Simulation summary

TiNbRu₂ (Fm3̄m, #225) was studied in PBE, where its heat of formation equals -0.5 eV atom⁻¹.

Within PBEsol, Si₃GeSn₂ (I4̄m2, #119) is found to have a heat of formation of 0.1 eV atom⁻¹.

RuNiSi₂ (P2₁, #4) was studied in SevenNet-l3i5 (machine-learned potential), where its heat of formation equals -0.6 eV atom⁻¹.

rock-salt PbS (Fm-3m) was studied in LDA, where its heat of formation equals -0.6 eV atom⁻¹. In the lab, PbS (Fm-3m) shows a formation enthalpy of -99 kJ/mol, or -0.513 eV/atom (298 K).

Within r2SCAN+D3(BJ), beta-Ga2O3 (C2/m) (remark: doubtful: it includes the strain energy of another functional's geometry) is found to have a heat of formation of -2.1 eV atom⁻¹. As measured, it has a formation enthalpy of -1083.5 kJ/mol (298 K).

Within rev-vdW-DF2, a sheet of BiCrS2Br2 (Pmm2) (1 layer) is found to have a heat of formation of -0.7 eV atom⁻¹.

Within PET-MAD-S 1.6 (machine-learned potential), SnGeSi10 (Pm) is found to have a heat of formation of 0.0 eV atom⁻¹.

Within PET-OMat-S (machine-learned potential), Pb₆S₅Se (P3̄m1, #164) is found to have a heat of formation of -0.6 eV atom⁻¹.